Computed values

Formula, Symmetry, System, Method, Remark, Result
the reaction cyclo[C(CCH2)CCHCHCH]* → cyclo[CCCHCHCH]* + CH2C* on Co/Si-terminated CoSi2(110), -, -, harmonic transition-state theory on RPBE//rev-vdW-DF2, "the barrier may be too low, as DFT didn't follow the whole path", log10 of the forward rate constant in s⁻¹ at 200 °C -4.9; log10 of the forward rate constant in s⁻¹ at 300 °C -1.6; log10 of the forward rate constant in s⁻¹ at 400 °C 0.6
bare β-Ga2O3(010), -, "ordered monolayer of the amine C10H6F17N (R-NH2 → RNH2*, R = 1H,1H,2H,2H-perfluorodecyl), 1.46 molecules per nm², 1 per cell", rev-vdW-DF2, this kind of calculation missed its lab check; such changes were mostly too negative, "work function change upon coating (vacuum level shift, no band bending) -0.66 eV"
a-InGaZnO4 at a low density of 5.24 g/cm³, -, "O atom (bonded to 1 In and 2 Ga; 2.87 Å from the defect) at an O vacancy (charge 0; the missing O was bonded to 2 Ga and 1 Zn; nearest metals Ga at 1.3 Å, Ga at 1.5 Å, Zn at 3.1 Å, Ga at 3.9 Å and In at 3.9 Å)", HSE06 on r²SCAN geometries, such values missed their lab check; a learned potential made the glass, ¹⁷O C_Q 5.34 MHz
pristine (100) facet of Cu, -, "ordered monolayer of the phosphonic acid C11H26NO3P (R-PO(OH)2 → RPO3H* + ½ H2, R = 11-aminoundecyl)", rev-vdW-DF2, "not checked against measurements; a small difference, which magnifies errors; at one density or more, a proton has passed between the heads, so the equation gives their average form", "ΔE per added molecule (4.51 → 5.26 molecules/nm², ΔE < 0 favorable) -2.5 eV"
gas-phase dissociative electron attachment e⁻ + B(CH2Ph)Cl2 → B(CH2Ph)Cl + Cl⁻, -, -, CCSD(T)//ωB97X-D3(BJ), not checked against measurements, 0 K thermochemical limit for the reaction 1.67 eV
amorphous SiO2 capped with amorphous Al2O3, -, O atom (bonded to 2 Si at 1.61 to 1.62 Å with an angle of 122°; 3.4 Å from the defect's centre; 1.7 Å into the amorphous SiO2 from the interface) at interstitial H (charge -1; 3.8 Å into the amorphous SiO2 from the interface) in a stack, HSE06 ΔSCF, atoms' shifts narrowly missed their lab check; one small model of the interface; atoms move off their sites; not converged with the cell's size, O 1s core-level shift relative to the same atom in the defect-free structure -0.65 eV
diamond cubic Si, Fd-3m, "Au on Si's site next to Ge on Si's site, charge +1, spin 1, about Cs symmetry, nucleus: Si with 4 Si at 2.35 to 2.36 Å, 5.87 Å from the atom with the most spin", DD-PBE0 on HSE06 geometries, the ground state is unsure; the isotropic part lacks core polarization, ²⁹Si isotropic hyperfine coupling constant -6.47 MHz; anisotropic HF interaction constant b for ²⁹Si (defined by A∥ = a + 2b) -1.88 MHz
Co diffusion along the coincidence interface of Cu(111) with C-terminated 3C-SiC(-1-1-1), -, "matched at 13:9 surface cells, rotated by 13.9°, SiC strained by -1.4% and -1.4%", RPBE, the same calculation in r2SCAN missed its lab check; an idealized interface, "Q = E_f + E_m along [-101] (E_f = 0 if no defect must form) 1.13 eV; Q = E_f + E_m along [1-21] (E_f = 0 if no defect must form) 1.13 eV; activation energy in the easiest direction minus the bulk value -0.71 eV; lowest grain-boundary diffusion activation energy relative to bulk, including the segregation energy -0.87 eV"
hexagonal La2O3, P-3m1, "Fe incorporated on the La sublattice (Fe_La), μ_tot(q = 0) = 5 μB, μ_tot(q = -1) = 4 μB", r²SCAN, such values missed their lab check, "E_rel (q = 0, from the q = -1 geometry) 1.61 eV; E_rel (q = -1, from the q = 0 geometry) 1.15 eV"
wurtzite AlN, P63mc, "Hf on Al's site next to a vacancy of N, net spin 2 μB at charge 0 and 1 μB at charge -1", DD-r²SCAN, -, configuration-coordinate difference ΔQ between the q = 0 and q = -1 equilibrium geometries 1.26 amu^½ Å; peak atomic displacement for the 0/-1 charge-state pair 0.10 Å
rhombohedral BaTiO3, -, Pb incorporated on the Ba sublattice (Pb_Ba), r²SCAN with HSE06 band edges, "spin-orbit coupling matters here, and is left out; the host's gap is unsure", charge-state transition level (2+/0) referenced to the VBM 0.60 eV; charge-state transition level (2+/0) under the CBM 3.36 eV
a Ga vacancy near the interface of pseudomorphic Al0.25Ga0.75N on GaN(0001), -, "1.0 Å into the Al0.25Ga0.75N from interface 2, the N face, (000-1), of GaN against Al0.25Ga0.75N, at a site bonded to 4 N", HSE06, one site in one model; this method missed its lab check, "isotropic N-14 hyperfine coupling constant of the atom with the largest spin density, charge state -2 34.8 MHz"